Calculated properties

formula & system & functional & E_vac − E_F [eV] \\
\hline
S8Sn2TaTi & neutral S vacancy (VS) (next to 2 Sn and 1 Ti) in a sheet, 36-atom supercell & r2SCAN & 5.77 \\